DFT results

* melt-quenched amorphous InGaZnO4 (quench rate 3 K/ps), In atom (bonded to 5 O; 2.62 Å from the defect) at an O vacancy (charge +2; the missing O was bonded to 3 In and 1 Zn; nearest metals In at 2.2 Å, In at 2.3 Å, In at 2.6 Å, Zn at 2.7 Å and Ga at 3.1 Å): LAK on r²SCAN geometries (remark: such values missed their lab check, which had only other elements; a learned potential made the glass) quadrupole coupling C_Q of ¹¹⁵In 156 MHz
* amorphous In-Ga-Zn-O (In:Ga:Zn = 3:2:1), In atom (bonded to 5 O and 1 H; to 6 O without the defect; 1.95 Å from the defect) at interstitial H (charge -1; as H on metal; nearest metals Ga at 1.8 Å, In at 2.0 Å, Zn at 2.4 Å, In at 2.5 Å and Ga at 2.8 Å): r²SCAN (remark: such values missed their lab check, which had only other elements; a learned potential made the glass; usually not the lowest form at this charge; includes a lasting rearrangement of the glass; the sign means little, as η is near 1) quadrupole coupling C_Q of ¹¹⁵In 203 MHz, field-gradient asymmetry η 0.99
* amorphous-phase In2O3, In atom (bonded to 6 O at 2.14 to 2.28 Å), defect-free, melt-quenched sample 3: r²SCAN (remark: such values missed their lab check, which had only other elements; a learned potential made the glass) quadrupole coupling C_Q of ¹¹⁵In 118 MHz, field-gradient asymmetry η 0.74
* amorphous In-Ga-Zn-O (In:Ga:Zn = 5:1:3), In atom (bonded to 5 O and 1 H; to 6 O without the defect; 1.89 Å from the defect) at an O vacancy holding one H (charge -1; as H on metal; the missing O was bonded to 2 In, 1 Ga and 1 Zn; nearest metals In at 1.8 Å, In at 1.9 Å, In at 2.7 Å, In at 3.3 Å and Ga at 3.6 Å): LAK on r²SCAN geometries (remark: such values missed their lab check, which had only other elements; a learned potential made the glass; it may ionize in a larger cell; metals trap two of the electrons, and in HSE06 such forms are almost never as stable as charge +1) quadrupole coupling C_Q of ¹¹⁵In 184 MHz
* amorphous InZnO_x (In/Zn = 1/1), In atom (neighbours O at 2.13, 2.16, 2.27 and 2.28 Å; H at 1.79 Å; nearest metal Zn at 3.11 Å; 1.79 Å from the defect) at an O vacancy holding one H (charge +1; as H on metal; the missing O was bonded to 2 In and 1 Zn; nearest metals In at 2.0 Å, Zn at 2.1 Å, In at 2.2 Å, In at 3.1 Å and Zn at 3.7 Å): HSE06 on r²SCAN geometries (remark: such values missed their lab check, which had only other elements; a learned potential made the glass) quadrupole coupling C_Q of ¹¹⁵In -198 MHz, field-gradient asymmetry η 0.78
* amorphous In-Ga-Zn-O (In:Ga:Zn = 10:1:1), In atom (bonded to 6 O; to 5 O without the defect; 3.08 Å from the defect) at interstitial H (charge +1; as a hydroxyl; nearest metals In at 2.5 Å, In at 2.6 Å, Zn at 2.8 Å, In at 3.1 Å and Ga at 3.3 Å): r²SCAN (remark: such values missed their lab check, which had only other elements; a learned potential made the glass; the sign means little, as η is near 1) quadrupole coupling C_Q of ¹¹⁵In 236 MHz, field-gradient asymmetry η 0.95
* amorphous In-Ga-Zn oxide (In:Ga:Zn = 3:1:2), In atom (bonded to 6 O; 3.93 Å from the defect) at an O vacancy holding one H (charge -1; as H on metal; the missing O was bonded to 2 In and 1 Ga; nearest metals Ga at 1.8 Å, In at 2.2 Å, In at 2.4 Å, Ga at 3.4 Å and Zn at 3.5 Å): HSE06 on r²SCAN geometries (remark: such values missed their lab check, which had only other elements; a learned potential made the glass; it may ionize in a larger cell; metals trap two of the electrons, and in HSE06 such forms are almost never as stable as charge +1; the sign means little, as η is near 1) quadrupole coupling C_Q of ¹¹⁵In -272 MHz
* amorphous InGaO_x (In/Ga = 1/1), In atom (bonded to 5 O and 1 H; to 5 O without the defect; 2.13 Å from the defect) at an O vacancy holding two H (charge 0; as two H on metals; the missing O was bonded to 1 In and 2 Ga; nearest metals Ga at 1.9 Å, Ga at 2.0 Å, In at 2.2 Å, In at 3.2 Å and Ga at 3.2 Å): r²SCAN (remark: such values missed their lab check, which had only other elements; a learned potential made the glass) quadrupole coupling C_Q of ¹¹⁵In -154 MHz, field-gradient asymmetry η 0.44
* amorphous In-Ga-Zn-O (In:Ga:Zn = 4:2:3), In atom (bonded to 5 O at 2.10 to 2.16 Å), defect-free, melt-quenched sample 6: r²SCAN (remark: such values missed their lab check, which had only other elements; a learned potential made the glass; the sign means little, as η is near 1) quadrupole coupling C_Q of ¹¹⁵In -115 MHz, field-gradient asymmetry η 0.94
* amorphous InZnO_x (In/Zn = 5/1), In atom (bonded to 5 O; 3.04 Å from the defect) at interstitial H (charge -1; as a hydroxyl; nearest metals In at 2.5 Å, In at 2.6 Å, In at 2.6 Å, In at 2.7 Å and In at 3.0 Å): LAK on r²SCAN geometries (remark: such values missed their lab check, which had only other elements; a learned potential made the glass; it may ionize in a larger cell; metals trap two of the electrons, and in HSE06 such forms are almost never as stable as charge +1; includes a lasting rearrangement of the glass) quadrupole coupling C_Q of ¹¹⁵In 276 MHz
* amorphous In-Ga-Zn oxide (In:Ga:Zn = 3:1:1), In atom (bonded to 4 O and 1 H; to 5 O without the defect; 1.99 Å from the defect) at an O vacancy holding one H (charge +1; as H on metal; the missing O was bonded to 3 In; nearest metals In at 2.1 Å, In at 2.1 Å, In at 2.1 Å, Ga at 3.5 Å and In at 3.8 Å): LAK on r²SCAN geometries (remark: such values missed their lab check, which had only other elements; a learned potential made the glass) quadrupole coupling C_Q of ¹¹⁵In -117 MHz
* amorphous In-Ga-Zn oxide (In:Ga:Zn = 2:1:2), In atom (bonded to 5 O and 1 H; to 6 O without the defect; 2.16 Å from the defect) at an O vacancy holding two H (charge 0; as two H on metals; the missing O was bonded to 2 In, 1 Ga and 1 Zn; nearest metals Zn at 1.9 Å, In at 2.2 Å, Ga at 2.3 Å, In at 2.6 Å and Zn at 3.1 Å): r²SCAN (remark: such values missed their lab check, which had only other elements; a learned potential made the glass; includes a lasting rearrangement of the glass) quadrupole coupling C_Q of ¹¹⁵In -221 MHz, field-gradient asymmetry η 0.86
* amorphous In-Ga oxide (In:Ga = 2:1), In atom (bonded to 6 O at 2.08 to 2.27 Å), defect-free, quenched sample 1: r²SCAN with semicore states (remark: such values missed their lab check, which had only other elements; a learned potential made the glass; the sign means little, as η is near 1) quadrupole coupling C_Q of ¹¹⁵In 194 MHz
* amorphous In-Ga-Zn-O (In:Ga:Zn = 5:1:6), In atom (bonded to 4 O; to 6 O without the defect; 2.52 Å from the defect) at interstitial H (charge -1; as a hydroxyl; nearest metals Zn at 2.4 Å, Zn at 2.5 Å, In at 2.5 Å, Zn at 2.5 Å and In at 2.9 Å): HSE06 on r²SCAN geometries (remark: such values missed their lab check, which had only other elements; a learned potential made the glass; metals trap two of the electrons, and in HSE06 such forms are almost never as stable as charge +1; includes a lasting rearrangement of the glass) quadrupole coupling C_Q of ¹¹⁵In 225 MHz
* amorphous InGaO_x (In/Ga = 3/1), In atom (bonded to 5 O; 3.86 Å from the defect) at an O vacancy (charge +2; the missing O was bonded to 4 In; nearest metals In at 2.4 Å, In at 2.5 Å, In at 2.6 Å, In at 3.1 Å and In at 3.2 Å): LAK on r²SCAN geometries (remark: such values missed their lab check, which had only other elements; a learned potential made the glass; includes a lasting rearrangement of the glass) quadrupole coupling C_Q of ¹¹⁵In 255 MHz
* amorphous In-Ga-Zn oxide (In:Ga:Zn = 4:1:1), In atom (bonded to 5 O at 2.08 to 2.28 Å), defect-free, quenched sample 2: r²SCAN with semicore states (remark: such values missed their lab check, which had only other elements; a learned potential made the glass; the sign means little, as η is near 1) quadrupole coupling C_Q of ¹¹⁵In 182 MHz